Simulation summary

When Sn3PbSe2S2 (No. 65) is calculated with PET-OMat-S (machine-learned potential), the V/N is 27.0 Å³ per atom.